## trigonal PbNa2F6 (space group No. 162)
r2SCAN+rVV10 results
me*: 0.99 m_0

## monazite-type LaAsO4 (space group No. 14)
r2SCAN+rVV10 results
me*: 0.56 m_0

## monoclinic CdBiO2Cl (space group No. 11)
r2SCAN+rVV10 results
me*: 0.62 m_0

## rhombohedral AlAsO4 (space group No. 155)
r2SCAN+rVV10 results
me*: 0.66 m_0

## orthorhombic InYF6 (space group No. 31)
r2SCAN+rVV10 results
me*: 0.62 m_0

## monoclinic CdBF4I (space group No. 5)
r2SCAN results
me*: 0.54 m_0

## tetragonal AlTlF6 (space group No. 84)
r2SCAN+rVV10 results
me*: 0.48 m_0

## BeInF5 (space group Pnma)
r2SCAN+rVV10 results
me*: 0.65 m_0